DFT results

compound, symmetry, case, method, result
LaAgAl3, No. 107, -, r²SCAN, density of states within about 0.2 eV of the Fermi level 0.256 states/eV per atom
W2Ti2SSe7, No. 6, -, GFN1-xTB (tight binding), volume 18.5 Å³/atom
In3BP2As2, No. 160, -, GGA-PBE, density of states within about 0.2 eV of the Fermi level 0.037 states/eV per atom; shear modulus (Hill average) 27.56 GPa; Young's modulus (Hill average) 71.88 GPa; elastic constant C11 90.41 GPa; elastic constant C12 46.29 GPa; elastic constant C13 35.57 GPa
lithium niobate-type TiFeO3, -, "+1% biaxial strain in the (0001) plane, other dimensions held", GGA-PBE, mean distance to the nearest neighbour 1.946 Å; shortest distance from Ti to its first shell of neighbours 1.913 Å; longest distance from Ti to its first shell of neighbours 2.145 Å